Al3Ni2La (Cmcm, #63) was studied in r2SCAN, where its electron-phonon resistivity at 300 K equals 23.1 micro-ohm cm.
SrC5 (Cmmm, #65) was studied in r2SCAN, where its E_f equals -0.02 eV/atom.
Within DD-r2SCANH with spin-orbit coupling, Sn2CdMgO6 (R3, #146) is found to have a DD-r2SCANH minimum direct gap minus fundamental gap of 0.11 eV.
LiZn2BO4 (Pnma) was studied in r2SCAN, averaged at 300 K, where its average hole effective mass equals 3.03 mₑ.
Within r2SCAN, Lu2Sn2O7 (Fd-3m) is found to have a mass density of 8.50 g cm⁻³, a ΔE vs. competing phases of -18 meV per atom and an atomization energy per atom of 5.98 eV/atom.
ScErO3 (R-3, #148) was studied in r2SCAN, where its E_f equals -3.86 eV/atom.
Ag5Sr (P6/mmm, #191) was studied in r2SCAN, where its magnetic moment equals 0.00 Bohr magnetons per atom.
Within a learned potential, Reuss's bound at 300 K, on a structure that the potential relaxed and DFT didn't, Cu4MgP2 (P4_2/mnm, #136) is found to have a Reuss-averaged bulk modulus B_R at room temperature (ML potential) of 97.5 GPa.
Within r2SCAN+rVV10, from the optical spectrum, YRbI3 (P6_322, #182) is found to have an ω_p,intra of 1.86 eV.
SnPtLi2 (F-43m, #216) was studied in r2SCAN, from the optical spectrum, where its ω_p,intra equals 7.35 eV.
Within PBE against the same mixture, GaHg8Lu (R-3m, #166) (compare: mixture) is found to have a formation energy from competing phases (GGA-PBE) of 79 meV per atom.
Si2SeS3 (P222_1, #17) was studied in the Bethe-Salpeter equation (on r2SCAN's bands), where its lowest singlet exciton binding energy from the Bethe–Salpeter equation equals 0.234 eV.
Hf2SeS5 (Pm, #6) was studied in derived from a calculation of effective masses (r2SCAN on HSE06+D3's structure, without spin-orbit coupling), where its smallest electron effective mass parallel to the layers from r²SCAN equals 0.07 mₑ and its ratio of maximum to minimum in-plane electron effective mass in r2SCAN equals 661.3.
BiAuLi (F-43m, #216) was studied in r2SCAN, where its E_f equals -0.40 eV/atom.
AlBe2F7 (P2_1, #4) was studied in r2SCAN+rVV10, where its lowest Γ-point optical vibrational wavenumber equals 59 cm^-1 and its highest Γ-point phonon frequency including LO–TO splitting equals 970 cm^-1.
Within r2SCAN, PdTa5Hf2 (P4/mmm, #123) is found to have a magnetic moment of 0.00 Bohr magnetons per atom.
SnNb4HfC4 (R-3m, #166) was studied in PBEsol, where its calculated E_gap equals 0.00 eV.
NbSiO7P (P2_1, #4) was studied in r2SCAN, where its static relative permittivity equals 7.4.
NaMgBeF5 (C2/c) (gap: G0W0) was studied in the Bethe-Salpeter equation (on r2SCAN's bands), where its lowest singlet exciton binding energy from the Bethe–Salpeter equation equals 1.855 eV, its energy of the first bright exciton relative to the lowest singlet exciton equals 121 meV, its offset above S_1 of the lowest singlet exciton that is not optically dark equals 121 meV, its first bright exciton's total oscillator strength equals 1.67 per nm³, its oscillator strength f of the lowest-energy bright exciton, maximized over light polarization equals 5.0 per nm³ and its exciton singlet–triplet splitting equals 156.9 meV.
Within HSE06, on the structure from r2SCAN, of the electrons alone, at long wavelengths, W3Y2Cs2O13 (P6_3/mmc, #194) is found to have a HSE06 refractive index of 1.659 and a birefringence at the HSE06 level of 0.007.
rock-salt sodium bromide (Fm-3m, #225) (temperature: 300) was studied in Boltzmann equation in PET-MAD, on a structure that the potential relaxed and DFT didn't, where its isotropic average of the lattice thermal conductivity κ_l at room temperature from MLP-based BTE calculations equals 2.83 W/(m·K), its lattice contribution to the thermal conductivity at room temperature, maximum over all directions (Boltzmann transport, machine-learnt potential) equals 2.83 W/(m·K), its lowest directional lattice thermal conductivity at room temperature from the Boltzmann transport equation with a machine-learning interatomic potential equals 2.83 W/(m·K), its highest-to-lowest directional ratio of lattice thermal conductivity κ_l at room temperature obtained by solving the BTE with a machine learning potential (MLP) equals 1.00, its average lattice thermal conductivity without isotope scattering at room temperature from the Boltzmann transport equation with a machine-learned interatomic potential equals 2.85 W/(m·K) and its mean ratio of phonon linewidth to phonon frequency at room temperature from the Boltzmann equation with MLIP force constants equals 5.8 %. As measured, it has a thermal conductivity of 2.5 W/(m K) (273 K, sample pressed at 8000 atm).
Within HSE06, hexachloroethane (C2Cl6) (R-3, #148) is found to have a calculated E_gap of 6.11 eV.
Within r2SCAN, for the best-conducting or the mean polarisation, Pd4Mg5As3 (P-43m, #215) is found to have a lowest plasmon excitation energy (polarization-averaged or polarized along the best-conducting direction) of 2.63 eV.
KIO3 (Pc) was studied in r2SCAN, where its static relative permittivity equals 8.4. Experiment gives KIO3 (P1) a static permittivity of 16.85 (298 K, at 2 MHz).